rev-vdW-DF2//r²SCAN+rVV10 gives the reaction BH3(g) → BH2* + H* (dissociative adsorption; BH2 goes to the Sb atom and H to the Si atom) at the two atoms of one dimer (bare Si and bare Sb) on clean silicon (001) surface with a 2×1 reconstruction (2.36 nm² cell) (remark: r2SCAN+rVV10 missed its lab check on barriers; a higher saddle may lie on the way) a saddle-point energy relative to the separated reactants of -0.59 eV.

HSE06-D3(BJ)//r²SCAN+rVV10 gives the reaction [C6H5O]* + MoO2Cl2 → Cl* + [C6H5O]MoO2Cl at a full inhibitor layer of phenol (bound by phenol + OH* → C6H5O* + H2O; 3.6 per nm²) on amorphous Al2O3 film surface with an areal OH density of 7.2/nm² (1.11 nm² cell) (remark: not checked against measurements; from a constrained structure, not a true saddle; one patch of a glass that a learned potential made; the products lie above the transition state; the slab has a lower form) an ETS − E(separated reactants) of 0.12 eV.

optB88-vdW//r²SCAN+rVV10 gives the reaction AlCl3 → AlCl2* + Cl* at a full inhibitor layer of (dimethylamino)trimethylsilane (bound by SiMe3(NMe2) → SiC5H14N* + ½ H2; 2.0 per nm²), less one molecule per cell, on bare W(110) slab (1.48 nm² cell) (remark: not checked against measurements) an ETS − E(separated reactants) of -2.79 eV, a reaction barrier from the adsorbed state of 0.11 eV and a ΔEr for forming the adsorbed products from the non-interacting reactants of -2.83 eV.

HSE06-D3(BJ)//r²SCAN+rVV10 gives the reaction Ru(tmm)(CO)3 → Ru(tmm)(CO)2* + CO (Ru(tmm)(CO)3 = tricarbonyl(trimethylenemethane)ruthenium) at a full inhibitor layer of ethanol (bound by EtOH + OH* → C2H5O* + H2O; 5.9 per nm²), less one molecule per cell, on amorphous HfO2 film surface with an areal OH density of 6.7/nm² (1.19 nm² cell) (remark: not checked against measurements; one patch of a glass that a learned potential made) an ETS − E(separated reactants) of 1.80 eV, a reaction barrier from the adsorbed state of 2.49 eV, an inhibitor-induced shift in transition-state energy (inhibited minus uninhibited surface, each at its best site) of 1.09 eV, a ΔEr for forming the adsorbed products from the non-interacting reactants of 1.64 eV and a reaction energy from the separated reactants to the separated products of 2.01 eV.

r²SCAN on r²SCAN+rVV10 geometries predicts that the reaction Si-N + NH3 → Si-NH2 + H-N of one molecule with one Si-N bond in Si52N56H16 model of Si-rich a-SiN:H with 13% hydrogen content (mean over 3 typical bonds) (remark: barely checked against measurements; the glass is a bond-switching model; probably about 0.2 eV too low, to judge by coupled cluster on molecules; many such bonds gave no path; at some sites the attacked bond doesn't fully break; at some sites it includes a lasting rearrangement of the glass; at some sites a higher saddle may lie on the way) has a reaction barrier measured from the free molecule and the empty glass of 2.80 eV.

r²SCAN+rVV10 predicts that the reaction [C2H5O]* + MoOCl4 → Cl* + [C2H5O]MoOCl3 at a full inhibitor layer of ethanol (bound by EtOH + OH* → C2H5O* + H2O; 3.4 per nm²), less one molecule per cell, on amorphous SiO2 film surface with an areal OH density of 4.1/nm² (1.45 nm² cell) (remark: not checked against measurements; one patch of a glass that a learned potential made; the slab has a lower form) has an ETS − E(separated reactants) of 0.36 eV, a reaction barrier from the adsorbed state of 1.36 eV, a ΔEr for forming the adsorbed products from the non-interacting reactants of -0.49 eV and a reaction energy from the separated reactants to the separated products of 0.07 eV.

r²SCAN+rVV10 gives the reaction O-H* + HfCl4 → O-HfCl3* + HCl at a full inhibitor layer of (dimethylamino)trimethylsilane (bound by SiMe3(NMe2) + H* → SiC3H9* + C2H7N; 3.4 per nm²), less one molecule per cell, on amorphous InGaZnO4 with 6.9 OH per nm² (1.16 nm² cell) (remark: not checked against measurements; from a constrained structure, not a true saddle; one patch of a glass that a learned potential made; the slab has a lower form; the top may be a constrained point on the way into the layer) an ETS − E(separated reactants) of -0.26 eV and an inhibitor-induced shift in transition-state energy (inhibited minus uninhibited surface, each at its best site) of 1.57 eV.

r²SCAN on r²SCAN+rVV10 geometries gives the reaction Ti-O + H2 → Ti-H + H-O of one molecule with one Ti-O bond in amorphous phase of TiO2 (at one 1.92 Å bond picked as typical, with the attacked Ti bonded to 6 O, and the leaving O to 3 Ti at angles of 97° and 155° to the bond) (remark: barely checked against measurements; a learned potential made the glass; other bonds change too; probably about 0.2 eV too low, to judge by coupled cluster on molecules; the search is unsure in glasses with a metal; reducing the cations instead may be far more favourable; the attacked bond doesn't fully break) a reaction barrier measured from the free molecule and the empty glass of 2.20 eV and a reaction barrier measured from the molecule's most stable state beside the bond of 1.39 eV.

r²SCAN+rVV10 gives the reaction Ru(EtCp)2 → C14H17Ru* + H* (by C-H scission; Ru(EtCp)2 = bis(ethylcyclopentadienyl)ruthenium) at a full inhibitor layer of trichloro(propyl)silane (bound by Si(nPr)Cl3 → SiC3H7Cl* + 2 Cl*; 1.3 per nm²), less one molecule per cell, on bare Ru(0001) (1.57 nm² cell) (remark: not checked against measurements) an ETS − E(separated reactants) of -2.50 eV, a reaction barrier from the adsorbed state of 0.35 eV, an inhibitor-induced shift in transition-state energy (inhibited minus uninhibited surface, each at its best site) of -0.21 eV and a ΔEr for forming the adsorbed products from the non-interacting reactants of -3.21 eV.

ωB97M-V//r²SCAN+rVV10 predicts that the reaction Ru(chd)(CO)3 → Ru(chd)(CO)2* + CO (Ru(chd)(CO)3 = tricarbonyl(1,3-cyclohexadiene)ruthenium) at a full inhibitor layer of acetylacetone (enol) (bound by Hacac + NH2* → C5H7O2* + NH3; 3.4 per nm²) on a-Si3N4 with 4.3 NH2/nm² and 4.3 NH/nm² (1.16 nm² cell) (remark: not checked against measurements; from a constrained structure, not a true saddle; its edge-sharing tetrahedra may be unusually reactive; one patch of a glass that a learned potential made; the slab has a lower form) has an ETS − E(separated reactants) of 4.68 eV, a reaction barrier from the adsorbed state of 5.36 eV and an inhibitor-induced shift in transition-state energy (inhibited minus uninhibited surface, each at its best site) of 3.92 eV.

r²SCAN+rVV10 gives the reaction O-H* + MoO2Br2 → O-MoO2Br* + HBr on TiN(111) + 1 ML O (next-layer N sites) + 1/3 ML H (on O) (0.93 nm² cell) (remark: this method missed its lab check on barriers; the path was followed in a higher electronic state) an ETS − E(separated reactants) of -0.22 eV.

r²SCAN+rVV10 predicts that the reaction Si-H + HCl → Si-Cl + H2 of one molecule with one Si-H bond in non-crystalline SiCN hydrogenated to 39 at.% H (cell formula Si36N22C28H54) (at one 1.5 Å bond picked for a low product, with the attacked Si bonded to 1 H, 1 N and 2 C, and the leaving H to 1 Si) (remark: barely checked against measurements; the glass is a bond-switching model; probably about 0.2 eV too low, to judge by coupled cluster on molecules) has a reaction barrier measured from the free molecule and the empty glass of 0.86 eV and a reaction barrier measured from the molecule's most stable state beside the bond of 1.24 eV.

optB88-vdW//r²SCAN+rVV10 predicts that the reaction Ru(EtCp)2 → C14H17Ru* + H* (by C-H scission; Ru(EtCp)2 = bis(ethylcyclopentadienyl)ruthenium) on amorphous MoO3 with 4.1 OH per nm² (a model of molybdenum's native oxide) (1.46 nm² cell) (remark: r2SCAN+rVV10 missed its lab check on barriers; a lower path may exist; one patch of a glass that a learned potential made) has an ETS − E(separated reactants) of -0.12 eV.

r²SCAN+rVV10 predicts that the reaction Si-N + H2O → Si-OH + H-N of one molecule with one Si-N bond in non-crystalline SiCN hydrogenated to 21 at.% H (cell formula Si46N32C26H28) (at one 1.79 Å bond picked as typical, with the attacked Si bonded to 3 N and 1 C, and the leaving N to 3 Si at angles of 116° and 120° to the bond) (remark: barely checked against measurements; the glass is a bond-switching model; this glass's gap and easiest reactions may be those of defects; probably about 0.2 eV too low, to judge by coupled cluster on molecules; the attacked bond doesn't fully break; a higher saddle may lie on the way) has a reaction barrier measured from the free molecule and the empty glass of 1.41 eV and a reaction barrier measured from the molecule's most stable state beside the bond of 1.99 eV.

optB88-vdW//r²SCAN+rVV10 predicts that the reaction O-H* + Ru(tmm)(CO)3 → O-Ru(CO)3(tmm·H)* (Ru(tmm)(CO)3 = tricarbonyl(trimethylenemethane)ruthenium) at a full inhibitor layer of acetylacetone (enol) (bound by Hacac + OH* → C5H7O2* + H2O; 2.8 per nm²) on Cu2O(100) with 5.6 bridging OH per nm² (a model of copper's native oxide) (1.43 nm² cell) (remark: not checked against measurements; a higher saddle may lie on the way; from a constrained structure, not a true saddle; the true top may be higher) has an ETS − E(separated reactants) of 2.37 eV, a reaction barrier from the adsorbed state of 2.93 eV and an inhibitor-induced shift in transition-state energy (inhibited minus uninhibited surface, each at its best site) of 2.20 eV.

ωB97M-V//r²SCAN+rVV10 with a CCSD(T) cluster correction gives the reaction Ge-H* + BCl3 → Ge-Cl* + BHCl2 on Ge(100) (2×1) reconstructed surface with every dimer atom capped by one H (1.28 nm² cell) (remark: r2SCAN+rVV10 missed its lab check on barriers) an ETS − E(separated reactants) of 0.31 eV.

r²SCAN+rVV10 predicts that the reaction B-C + HF → B-F + H-C of one molecule with one B-C bond in SiBCN glass (H atomic fraction 8%, model stoichiometry Si28B24N54C8H10) (at one 1.61 Å bond picked as typical, with the attacked B bonded to 2 N and 1 C, and the leaving C to 1 B and 3 Si at angles of 102°, 110° and 132° to the bond) (remark: barely checked against measurements; the glass is a bond-switching model; this glass's gap and easiest reactions may be those of defects; probably about 0.2 eV too low, to judge by coupled cluster on molecules) has a reaction barrier measured from the free molecule and the empty glass of 1.27 eV and a reaction barrier measured from the molecule's most stable state beside the bond of 2.00 eV.

rev-vdW-DF2//r²SCAN+rVV10 predicts that the reaction [C2H5O]* + Ru(EtCp)2 → EtCp* + [C2H5O]Ru(EtCp) (Ru(EtCp)2 = bis(ethylcyclopentadienyl)ruthenium) at a full inhibitor layer of ethanol (bound by EtOH → C2H5O* + ½ H2; 5.4 per nm²) on bare Co(0001) (1.47 nm² cell) (remark: not checked against measurements; a higher saddle may lie on the way; an inhibitor lifts off the surface, over an unknown barrier; an unconfirmed saddle) has an ETS − E(separated reactants) of 2.84 eV and a reaction barrier from the adsorbed state of 3.39 eV.

ωB97M-V//r²SCAN+rVV10 with a CCSD(T) cluster correction gives the reaction SiH2(g) + CH3* → CH2(SiH3)* (insertion in a surface bond) at a surface C atom at a step's edge on bilayer-stepped 4H-SiC(0001), otherwise H-saturated (a neighbouring C bears H, 2.62 nm² cell) (remark: not checked against measurements; a structure isn't fully relaxed) a saddle-point energy relative to the separated reactants of 0.65 eV.

r²SCAN on r²SCAN+rVV10 geometries predicts that the reaction Si-CH3 + HF → Si-F + CH4 of one molecule with one Si-CH3 bond in porous low-k organosilicate glass (SiCOH) with two methyl groups per three Si atoms (simulated as Si27C18O45H54) (at one 1.84 Å bond picked as typical, with the attacked Si bonded to 3 O and 1 C, and the leaving C to 3 H and 1 Si at angles of 111°, 111° and 111° to the bond) (remark: barely checked against measurements; the glass is a bond-switching model; probably about 0.2 eV too low, to judge by coupled cluster on molecules) has a reaction barrier measured from the free molecule and the empty glass of 1.51 eV and a reaction barrier measured from the molecule's most stable state beside the bond of 1.71 eV.

r²SCAN+rVV10 gives the reaction InCp → In* + C5H5* (InCp = (cyclopentadienyl)indium) on bare Mo(110) slab (1.12 nm² cell) (remark: this method missed its lab check on barriers; a higher saddle may lie on the way) an ETS − E(separated reactants) of -2.59 eV.

rev-vdW-DF2//r²SCAN+rVV10 gives the reaction [C6H6N]* + HfCl4 → Cl* + [C6H6N]HfCl3 at a full inhibitor layer of aniline (bound by aniline → C6H6N* + H*; 4.5 per nm²), less one molecule per cell, on clean (001) surface of C54-type TiSi2 (1.57 nm² cell) (remark: not checked against measurements; from a constrained structure, not a true saddle; the products lie above the transition state; the slab has a lower form) an ETS − E(separated reactants) of -0.13 eV.

r²SCAN+rVV10 predicts that the reaction [C2H5S]* + Ru(EtCp)2 → EtCp* + [C2H5S]Ru(EtCp) (Ru(EtCp)2 = bis(ethylcyclopentadienyl)ruthenium) at a full inhibitor layer of ethanethiol (bound by EtSH → C2H5S* + ½ H2; 6.1 per nm²) on bare Cu(111) slab (1.48 nm² cell) (remark: not checked against measurements; a higher saddle may lie on the way; a surface atom is drawn up, over an unknown barrier; an inhibitor lifts off the surface, over an unknown barrier; from a constrained structure, not a true saddle) has an ETS − E(separated reactants) of 3.80 eV and a reaction barrier from the adsorbed state of 4.29 eV.

rev-vdW-DF2//r²SCAN+rVV10 predicts that the reaction [C4H9S]* + HfCl4 → Cl* + [C4H9S]HfCl3 at a full inhibitor layer of butanethiol (bound by BuSH → C4H9S* + ½ H2; 5.4 per nm²) on bare Pt(111) slab (1.67 nm² cell) (remark: not checked against measurements; from a constrained structure, not a true saddle; the products lie above the transition state) has an ETS − E(separated reactants) of 1.63 eV.

PBE0-D3(BJ) on r²SCAN+rVV10 geometries predicts that the reaction Si-H + NH3 → Si-NH2 + H2 of one molecule with one Si-H bond in hydrogenated amorphous silicon nitride (SiN:H) with 20% H (modelled as Si44N62H26) (at one 1.46 Å bond picked as typical, with the attacked Si bonded to 1 H and 3 N, and the leaving H to 1 Si) (remark: barely checked against measurements; the glass is a bond-switching model; probably about 0.2 eV too low, to judge by coupled cluster on molecules) has a reaction barrier measured from the free molecule and the empty glass of 1.91 eV and a reaction barrier measured from the molecule's most stable state beside the bond of 2.70 eV.